First-principles data

Zn substituting for Co in Mn2CoIn [F-43m] (1 in 8) was studied in r2SCAN (remark: doubtful), where its density of states within about 0.4 eV of the Fermi level equals 0.442 states/eV per atom, its spin polarisation near the Fermi level equals 16.05 %, its net spin moment of the cell equals 12.63 μB and its largest spin moment on one atom equals 3.898 μB.